Compound	Symmetry	System	Functional	Remark	Result
rhombohedral BaBiO3	R-3, #148	sheared by +3.38% between the [1-100] and [0001] axes	DFT-r2SCAN	doubtful: the cells may differ in a second way, such as a distortion that only some of them made, so their differences needn't come from the stated change	mean NN distance 2.262 angstrom; distance from bismuth to the closest atom in its first coordination shell 2.119 angstrom; longest Bi–neighbour distance in the first coordination sphere 2.313 angstrom
cubic Ba2MgSeO6	Fm-3m, #225	cell parameters taken from Ba2MgTeO6	DFT-r2SCAN	-	mean NN distance 2.094 angstrom; average of the 6 shortest interatomic distances from the Se site 1.854 angstrom